Computed values

When Hf interstitial near the m-HfO₂(001)/a-SiO₂ interface (1.1 Å inside a-SiO₂ from interface 2, O coordination number 5 (q = +4) and 6 (q = -2)) is calculated with TASK (remark: one site in one model; includes a wider rearrangement of the stack; the defect moves or rebonds away from this site; the same calculation in HSE06 missed its lab check), the trap energy above the monoclinic HfO₂ valence band, +2/0 transition is 3.75 eV and the trap energy above the monoclinic HfO₂ valence band, 0/-2 transition is 5.39 eV.